DFT results

* zinc-blende Si$_{0.5}$Ge$_{0.5}$, Cr interstitial, an ordered alloy, charge +1, spin 5/2, about Td symmetry, nucleus: Si with 4 Ge at 2.40 Å, 4.62 Å from the atom with the most spin, mean of 12 alike: PBEsol on HSE06 geometries net spin within the atom's Voronoi cell 0.010 electrons
* monoclinic ZrO2 (P21/c), H on O's site, threefold O site, charge -1, no free-carrier scattering, 1e20 defects/cm³, averaged over directions: PBEsol (partly with r2SCAN force constants) + T-matrix and Boltzmann transport (remark: the same calculation in r2SCAN missed its lab check on dopants that give free carriers; the defect's scattering is probably a little low; the change in the bonds probably reaches beyond the atoms calculated; the host's anharmonic force constants fit less well than usual; rough, as an atom is too loosely held to be harmonic; sensitive to a small gap between the defect's levels) 200 K lattice thermal conductivity 13.4 W/(m K), 400 K lattice thermal conductivity 7.02 W/(m K), 600 K lattice thermal conductivity 5.01 W/(m K)